DFT results

formula & symmetry & system & theory & remark & result \\
\hline
the reaction CH* → C* + H* on Si-terminated tetragonal WSi2(112) precovered with 12.1 O per nm² & - & 1.24 nm² cell & r2SCAN+rVV10//rev-vdW-DF2 & not checked against measurements; the surface itself rearranges; the layer rearranges into a higher form than its reference, and a lower one may exist; may include a further rebuilding of the surface & reaction energy (each species adsorbed separately) 0.47 eV \\
MgZnO2 & Pmc21 & B on O's site, an ordered alloy, on the 2a site with 2 Mg + 2 Zn neighbours at a mean 1.98 Å & HSE & - & highest stable charge 5 e; lowest stable charge 0.00 e \\
aqueous [Fe(C4H14N3)(OH)(H2O)3]³⁺ & - & octahedral, sextet, ligand bound by 2 amine N, protonated at amine N; ligand, in any protonation state: diethylenetriamine & B3LYP-D4/C-PCM with 12 explicit outer waters & - & mean bond length from Fe to the ligand's amine N 2.203 Å; mean bond length from Fe to hydroxide 1.898 Å; mean bond length from Fe to water 2.079 Å; number of hydrogen bonds donated to the outer waters 8; number of hydrogen bonds accepted from the outer waters 2 \\
the gas-phase dissociation Ge(Me-amd)2⁻ (rearranged) → Ge(Me-amd)⁻ (rearranged) + Me-amd & - & Me-amd: N,N'-dimethylacetamidinato & ωB97M-V//ωB97X-D3(BJ) & not checked against measurements; the ion is at best metastable & dissociation energy at 0 K 2.26 eV \\